First-principles data

r2SCAN meta-GGA predicts that NaLuSe2 (space group R-3m, #166) has an energy to give off solid Se of 3.87 eV per Se atom and a mass that the first step gives off as Se of 44.4 %.
r2SCAN meta-GGA predicts that CaMg3Se4 (space group P3m1, #156) (remark: the crystal is unstable) has an energy to give off solid Se of 2.75 eV per Se atom.